DFT results

Formula	Space group	Case	Method	Remark	Result
gas-phase reaction In(OtBu)3 → In(OH)(OtBu)2 + Me2C=CH2	-	-	transition-state theory on ωB97M-V//PBE0-D3(BJ)	not checked against measurements	log10[k∞(200 °C)/s⁻¹] -13.0; log10[k∞(300 °C)/s⁻¹] -8.1; log10[k∞(400 °C)/s⁻¹] -4.7
HZO	No. 7	Ga(Hf), spin-polarized, total moment 2 μB at charge state +1 and 1 μB at charge state 0, not the lowest-energy structure but a metastable one at charge state 0	r2SCAN meta-GGA	the same atoms are lower as another defect; one charge would lose its carrier to a band; the host also self-traps holes; from an extrapolated curve; such barriers missed their lab check, and real ones can be far lower	classical hole-capture energy barrier from the crossing of the configuration-coordinate curves, initial charge 0 0.28 eV; activation barrier for capture of a hole at charge 0, Marcus model 0.28 eV
hydroxylated monoclinic HfO2(-111), with 2.3 terminal OH and 2.3 bridging OH per nm²	-	intact adsorbed Si2H6, coverage 0.76 per nm²	r2SCAN on r2SCAN+rVV10 geometries	-	vacuum level (VL) shift due to the adsorbate, referenced to the adsorbate-free surface 0.27 eV
Ga-Zn-O in the amorphous phase (Ga:Zn at. ratio 1:1)	-	Zn atom (bonded to 4 O at 1.93 to 2.03 Å), undefected host, quenched structure no. 1	HSE06 on r2SCAN geometries	such values missed their lab check; a learned potential made the glass	C_Q (e²qQ/h) of ⁶⁷Zn -11.2 MHz
otherwise chlorine-covered, 2×1-reconstructed (001) surface of silicon	-	reaction SiH2Br2(g) → SiH2Br* + Br* (dissociative adsorption) at the two atoms of one dimer (bare Si and bare Si), cell area 2.36 nm²	transition-state theory on rev-vdW-DF2//r2SCAN+rVV10	r2SCAN+rVV10 missed its lab check on barriers	base-10 logarithm of the forward reaction rate (s⁻¹ per vacant site) for the gaseous reactant at 1 Torr and 600 °C 4.3; base-10 logarithm of the forward reaction rate (s⁻¹ per vacant site) for the gaseous reactant at 1 Torr and 800 °C 3.7; base-10 logarithm of the forward reaction rate (s⁻¹ per vacant site) for the gaseous reactant at 1 Torr and 1000 °C 3.3; log10(k/s⁻¹) from the adsorbed state at 400 °C 11.3; log10(k/s⁻¹) from the adsorbed state at 600 °C 11.4; log10(k/s⁻¹) from the adsorbed state at 800 °C 11.6
hydroxylated α-Al₂O₃(0001) with a bridging OH density of 15.3 nm⁻²	-	gain peak (mostly the O-C stretch of CH3 bonded to O; the higher in wavenumber of 2 such) in the infrared difference spectrum (after less before, reacting groups only, field normal to the surface, 20 cm-1 line width) of the step O-H* + Hf(OMe)4 → O-Hf(OMe)3* + MeOH, 1.4 nm² surface cell	r2SCAN+rVV10	not checked against measurements; the product may have lower forms	IR intensity increase ΔI per cell, as one line of the same peak height 60 km/mol
gas-phase dissociation AlEt2 → AlEt + C2H5	-	-	r2SCAN-D4//ωB97X-D3(BJ)	not checked against measurements	bond dissociation energy D_0 1.75 eV
solid C4H11ClSi (SMILES C[Si](C)(C)CCl)	-	molecular crystal, space group Pna21, 4 formula units per primitive cell	r2SCAN-D4//rev-vdW-DF2	the same calculation in rev-vdW-DF2 missed its lab check on differences between like compounds	electronic sublimation energy (no vibrational corrections) 53.7 kJ mol⁻¹; molar sublimation enthalpy Δ_subH_m(298 K) 48.8 kJ mol⁻¹; D4 dispersion correction to the static sublimation energy 31.8 kJ mol⁻¹
gas-phase ligand exchange Ru(EtCp)2 + Al(CH3)3 → Ru(EtCp)(CH3) + Al(EtCp)(CH3)2	-	-	r2SCAN-D4//ωB97X-D3(BJ)	not checked against measurements	enthalpy of the singlet transition state for step 2 of 2 relative to the separated reactants at 298 K 184.9 kJ mol⁻¹
Σ11 (7 7 10)/(1 1 14)[1-10] asymmetric tilt grain boundary in bcc Mo	-	-	r2SCAN meta-GGA	-	shortest molybdenum-molybdenum distance 2.43 Å
N-terminated (101̄1) surface of epsilon-phase TaN containing one Br-on-Ta point defect at a depth of 3.7 Å	-	structural relaxation displaces bromine from the site	rev-vdW-DF2	metastable, as a structure with a displaced host atom lies over 1 eV lower	height of the bromine atom over the uppermost atoms of the pristine surface -4.15 Å; Br displacement from the ideal lattice site 1.25 Å; minimum Br–N interatomic distance 2.35 Å; minimum Br–Ta interatomic distance 2.40 Å; q_Bader(Br) -0.23 e; maximum relaxation distance of any host atom 0.42 Å
N1 Pd2	No. 58	-	rev-vdW-DF2	has imaginary modes	volume 13 Å3/atom
W(110), with half a layer of O in threefold hollows (2×1)	-	reaction SiMe3(NMe2) → C5H14NSi* + H* (by C-H scission, on the surface's metal atoms; SiMe3(NMe2) = (dimethylamino)trimethylsilane), 1.13 nm² cell	optB88-vdW//r2SCAN+rVV10	r2SCAN+rVV10 missed its lab check on barriers; a lower path may exist	activation barrier from the adsorbed state 0.38 eV; saddle-point energy relative to the isolated reactants -0.52 eV
aqueous equilibrium [TeCl5]⁻ + Cl⁻ ⇌ [TeCl6]²⁻	-	-	ωB97M-V/SMD//B3LYP-D4 with no outer waters	this method missed its lab check; the method's mean absolute error on like measurements is 8.1 log units	base-10 logarithm of the binding constant K at 25 °C 4.4; standard Gibbs free energy change for the reaction at 25 °C -25.2 kJ mol⁻¹
NiRhP	P-62m	r2SCAN structure	PBEsol + Boltzmann transport with a constant relaxation time	the same calculation in r2SCAN missed its lab check on Hall coefficients for a constant mean free path; the mean Hall coefficient's sign depends on the scattering that is assumed	low-field Hall coefficient R_0 for H ∥ a at T = 295 K 0.801 ×10⁻¹⁰ m³/C; low-field ordinary R_H (295 K, H ∥ c) -2.05 ×10⁻¹⁰ m³/C; 295 K ordinary Hall coeff. (low field, avg. over directions, − for electrons, + for holes) -0.148 ×10⁻¹⁰ m³/C
CHCHCHC + O → CCHCHC + OH reaction with all species adsorbed on Ir(111)	-	-	harmonic transition-state theory on r2SCAN+rVV10//rev-vdW-DF2	the same calculation in rev-vdW-DF2 missed its lab check on barriers	log₁₀(k_1/s⁻¹), forward step, per site with θ = 1 for each adsorbed reactant, T = 200 °C -1.1; log₁₀(k_1/s⁻¹), forward step, per site with θ = 1 for each adsorbed reactant, T = 300 °C 1.5; log₁₀(k_1/s⁻¹), forward step, per site with θ = 1 for each adsorbed reactant, T = 400 °C 3.3; 300 °C reverse rate constant per site at unit coverages, log10(k/s⁻¹) 0.5
Ga-Zn-O in the amorphous phase (Ga:Zn at. ratio 1:2)	-	Zn atom (bonded to 4 O; 3.69 Å from the defect) at an O vacancy (charge 0; the missing O was bonded to 4 Zn; nearest metals Zn at 1.5 Å, Zn at 1.5 Å, Zn at 1.8 Å, Ga at 2.9 Å and Zn at 3.0 Å)	r2SCAN meta-GGA	not checked against measurements; a learned potential made the glass; with the core hole its sign may differ	initial-state Zn 1s core-level binding energy shift relative to the Zn average in the defect-free film 0.46 eV; Zn 1s BE shift (initial state only, same atom, defective minus pristine) -0.27 eV
layer of N adatoms on Si-terminated IrSi (011) (axes b < a < c)	-	supercell area of 1.57 nm²	optB88-vdW//rev-vdW-DF2	not checked against measurements; the surface itself rearranges; lies above a mixture of thinner and denser layers in rev-vdW-DF2	mean reaction energy per adsorbate for forming the adlayer from N₂(g), at 2.5 nm⁻² 0.73 eV; mean reaction energy per adsorbate for forming the adlayer from N₂(g), at 5.1 nm⁻² 0.63 eV
polar orthorhombic HfO₂ whose cation sites are 6.25% Al and 3.12% Si, with 1.56% of the O sites vacant to compensate	-	fully relaxed Hf₂₉Al₂SiO₆₃ supercell, one special quasi-random structure	r2SCAN meta-GGA	not checked against measurements	orientationally averaged ε_∞ 4.56
an isolated pair of neutral Ne and Pd atoms	-	lowest electronic state found, head-on collision, by centre-of-mass energy	scalar-relativistic MP2	not checked against measurements	closest-approach distance at 1000 eV 0.4847 Å; closest-approach distance at 3000 eV 0.3178 Å
α-cristobalite SiO₂(101) surface with 4.9 single silanol groups per nm²	-	band of the O-H stretch of weakly hydrogen-bonded OH bonded to Si (the higher in wavenumber of 2 such; one mode per cell) at the reacting site before the step O-MoCl4* + H2O → O-MoCl3(OH)* + HCl (earlier: MoCl5 binds at O-H and loses Cl as HCl), 1.6 nm² surface cell	rev-vdW-DF2	not checked against measurements	infrared intensity I_⊥ (per cell, field perpendicular to the surface plane) 5.8 km/mol
SiCl₂(ads) → SiCl(ads) + Cl(ads) on Si-terminated CoSi₂(111)	-	-	harmonic transition-state theory on RPBE//rev-vdW-DF2	-	log10 of the rate constant of the forward reaction in s⁻¹ at 200 °C 4.8; log10 of the rate constant of the forward reaction in s⁻¹ at 300 °C 6.2; log10 of the rate constant of the forward reaction in s⁻¹ at 400 °C 7.2; 300 °C reverse rate constant per site at unit coverages, log10(k/s⁻¹) 6.0; common logarithm of the reaction probability per molecule striking the surface from the gas at 300 °C 0.0
AlN (wurtzite), B content 8.33% of cation sites	-	(0001) film biaxially strained by 0%, one Al₄₄B₄N₄₈ SQS, P reversal in 48 f.u., lowest path found, path unconstrained	DFT (PBEsol)	not checked against measurements	energy barrier to polarisation reversal, ΔE_b 84.1 meV per formula unit
CH2C adsorbed on Si/Ti-terminated C54-TiSi2(131) (axes a < b < c)	-	-	RPBE//rev-vdW-DF2	the same calculation in rev-vdW-DF2 missed its lab check	formation energy with CH₄(g) and H₂(g) as reference states 2.38 eV
In-Zn-O in the amorphous phase (In:Zn at. ratio 1:3)	-	O atom (neighbours Zn at 1.94 Å (which has 4 O), Zn at 1.98 Å (4 O), Zn at 1.99 Å (5 O), Zn at 2.15 Å (4 O); 3.55 Å from the defect) at an O vacancy (charge 0; the missing O was bonded to 4 Zn; nearest metals Zn at 1.5 Å, Zn at 1.9 Å, Zn at 2.2 Å, Zn at 2.3 Å and Zn at 3.3 Å)	r2SCAN with half a core hole	such values missed their lab check; a learned potential made the glass; includes a lasting rearrangement of the glass	O K-edge absorption onset shift relative to the same atom without the defect -0.16 eV; change in oxygen K-edge X-ray absorption centroid energy from that of the same atom without the defect 0.01 eV
cation-codoped polar orthorhombic Hf₀.₅Zr₀.₅O₂ containing In (3.12% of cation sites) and Ta (3.12% of cation sites)	-	stress-free boundary conditions, one quasirandom Hf₁₅Zr₁₅InTaO₆₄ simulation cell, whole-cell polarization switching that swaps polar and spacer layers	HSE06 on r2SCAN+rVV10 geometries	not checked against measurements; may be too low, as this method's own top may lie elsewhere; another path to the same state is lower	energy barrier to polarisation reversal, ΔE_b 40.0 meV per formula unit
beta-silicon nitride	No. 176	C(Si), minimum-energy configuration at every charge state	r2SCAN meta-GGA	the supercell may bias an open shell's anisotropy; not checked against measurements	lowest diagonal component of the elastic dipole tensor in its principal axes, for charge state +1 and a Fermi level at the valence band edge (positive if it swells the crystal) -22.1 eV; intermediate principal component of the defect elastic dipole in charge state +1, Fermi energy at the valence-band maximum, positive for a defect that expands the host -7.5 eV; maximum eigenvalue of the elastic dipole tensor P_ij for q = +1 and E_F = E_VBM (positive = expansive) 5.2 eV
amorphous 5:1:6 indium-gallium-zinc oxide	-	In atom (with a share of the trapped electrons; neighbours O at 2.06, 2.13, 2.25 and 2.27 Å; nearest metal Zn at 3.18 Å; 1.96 Å from the defect) at an O vacancy holding one H (charge -1; as H on metal; the missing O was bonded to 1 In, 1 Ga and 1 Zn; nearest metals In at 1.7 Å, In at 2.0 Å, In at 2.3 Å, Zn at 2.3 Å and Zn at 3.7 Å)	r2SCAN meta-GGA	such values missed their lab check, which had only other elements; a learned potential made the glass; the structure isn't a minimum in HSE06; metals trap two of the electrons, and in HSE06 such forms are almost never as stable as charge +1	¹¹⁵In quadrupole coupling C_Q (eQV_zz/h) 245 MHz; quadrupolar asymmetry parameter η_Q 0.55
single Ir atom adsorbed at a close-packed step of Cu(100)	-	-	transition-state theory on RPBE with r2SCAN+rVV10's prefactor	the same calculation in r2SCAN+rVV10 missed its lab check on barriers; the adatom is metastable, as it's lower once it enters or rearranges the surface	hopping rate per path along the step edge, at its foot, at 25 °C 2000 s⁻¹; hopping rate per path along the step edge, at its foot, at 100 °C 140000 s⁻¹; hopping rate per path along the step edge, at its foot, at 250 °C 1.7e+07 s⁻¹; hopping rate per path along the step edge, at its foot, at 400 °C 2.5e+08 s⁻¹
amorphous In-Ga-Zn oxide (In:Ga:Zn = 4:2:3)	-	In atom (bonded to 4 O; 3.91 Å from the defect) at interstitial H (charge -1; as a hydroxyl; nearest metals Zn at 2.4 Å, Zn at 2.6 Å, Ga at 2.7 Å, In at 2.8 Å and In at 2.8 Å)	r2SCAN meta-GGA	not checked against measurements; a learned potential made the glass; metals trap two of the electrons, and in HSE06 such forms are almost never as stable as charge +1; without the cell's charged background, about 0.2 eV higher per unit of positive charge; with the core hole its sign may differ	initial-state In 1s core-level binding energy shift relative to the In average in the defect-free film 0.49 eV; In 1s BE shift (initial state only, same atom, defective minus pristine) -0.04 eV
Mo impurity at the (101̄2) symmetric tilt boundary with [12̄10] tilt axis in hexagonal close-packed Ru	-	lowest-energy site, one solute atom per 0.69 nm²	r2SCAN meta-GGA	-	minimum Mo-Ru distance from the solute 2.59 Å; Bader partial charge of the Mo impurity atom 0.84 e; V_Vor(Mo solute) 14.9 Å3
amorphous InGaZnO4	-	In atom (bonded to 6 O; 3.76 Å from the defect) at an O vacancy holding one H (charge -1; as H on metal; the missing O was bonded to 1 In, 1 Ga and 1 Zn; nearest metals In at 1.8 Å, Zn at 1.9 Å, Ga at 2.1 Å, In at 2.7 Å and In at 3.5 Å)	r2SCAN meta-GGA	not checked against measurements; a learned potential made the glass; it may ionize in a larger cell; metals trap two of the electrons, and in HSE06 such forms are almost never as stable as charge +1; without the cell's charged background, about 0.2 eV higher per unit of positive charge; with the core hole its sign may differ	initial-state In 1s core-level binding energy shift relative to the In average in the defect-free film -0.01 eV; In 1s BE shift (initial state only, same atom, defective minus pristine) -0.14 eV